First-principles data

We ran DFT-r2SCAN on Ba2Cu3ZnF14 (C2/c) and found that its occupation n_2p per F atom is 5.7 and its VBM-referenced center of mass of the occupied F 2p partial DOS is -3.59 eV.